DD-RSH-CAM predicts that a substitutional fluorine impurity at the tellurium site in cubic potassium telluride (K2Te) [No. 225] has a transition level above valence band (+1/0) of 2.99 eV, a transition level below conduction band (+1/0) of 1.25 eV, a transition level above valence band (0/-1) of 3.91 eV and a transition level below conduction band (0/-1) of 0.33 eV.

r2SCAN+rVV10 with HSE06 band edges gives a selenium self-interstitial in rhombohedral NaSmSe2 [No. 166] (remark: further charges may be stable; 4f levels left out) a transition level above valence band (+2/0) of 0.40 eV, a transition level below conduction band (+2/0) of 2.14 eV, a transition level above valence band (0/-2) of 2.43 eV and a transition level below conduction band (0/-2) of 0.11 eV.

r2SCAN predicts that Ag on Cd's site next to a vacancy of Cd in zinc-blende CdTe [F-43m] (remark: Ag_Cd–v_Cd can rearrange into a lower defect) has a transition level above valence band (-1/-2) of 0.50 eV.

HSE06 predicts that Li on In's site in Li4InAsO6 [C2] has a transition level above valence band (0/-1) of 1.06 eV, a transition level below conduction band (0/-1) of 3.83 eV, a transition level above valence band (-1/-2) of 1.23 eV and a transition level below conduction band (-1/-2) of 3.66 eV.

r2SCAN+rVV10 with HSE06 band edges gives a substitutional magnesium impurity at the indium site in cubic In7AlAs8 [No. 216] (Wyckoff position 24g (0.0, 0.25, 0.25)) a transition level above valence band (0/-1) of 0.04 eV and a transition level below conduction band (0/-1) of 0.66 eV.

r2SCAN predicts that Al on Zr's site next to Ta on Hf's site in HfZrO4 [Pc] (an ordered alloy) (remark: some electrons of Al_Zr–Ta_Hf(-4) may be the host's own; some electrons of Al_Zr–Ta_Hf(-5) may be the host's own; Al_Zr–Ta_Hf(-5) may not be converged) has a transition level above valence band (-4/-5) of 4.70 eV.

r2SCAN with HSE06 band edges predicts that a substitutional praseodymium impurity at the magnesium site in orthorhombic Mg3WN4 [No. 31] (2a (0, 0.16, 0)) (remark: 4f levels left out) has a transition level above valence band (+1/0) of 3.75 eV, a transition level below conduction band (+1/0) of 1.08 eV, a transition level above valence band (0/-1) of 4.27 eV and a transition level below conduction band (0/-1) of 0.55 eV.

r2SCAN with HSE06 band edges predicts that a zinc self-interstitial in rhombohedral CdZn4Se5 [No. 160] (remark: further charges may be stable) has a transition level above valence band (+2/0) of 1.80 eV and a transition level below conduction band (+2/0) of 0.10 eV.

HSE06 predicts that Be vacancy in BeGeN2 [Pna21] (remark: further charges may be stable) has a transition level above valence band (+2/0) of 0.91 eV, a transition level below conduction band (+2/0) of 4.12 eV, a transition level above valence band (0/-1) of 1.09 eV, a transition level below conduction band (0/-1) of 3.94 eV, a transition level above valence band (-1/-2) of 1.71 eV and a transition level below conduction band (-1/-2) of 3.32 eV.

HSE06 predicts that Nb on Ti's site in In2TiO5 [Pnma] has a transition level above valence band (+1/0) of 3.69 eV and a transition level below conduction band (+1/0) of 0.00 eV.

HSE06 gives a nitrogen-site vacancy in monoclinic C18H6F6N2O4 [No. 14] a transition level above valence band (+1/0) of 0.25 eV, a transition level below conduction band (+1/0) of 3.14 eV, a transition level above valence band (0/-1) of 2.66 eV and a transition level below conduction band (0/-1) of 0.73 eV.

HSE06 gives a substitutional lithium impurity at the cadmium site in cubic HgCd3Te4 [No. 215] a transition level above valence band (+1/0) of 0.03 eV, a transition level below conduction band (+1/0) of 1.09 eV, a transition level above valence band (0/-1) of 0.04 eV and a transition level below conduction band (0/-1) of 1.08 eV.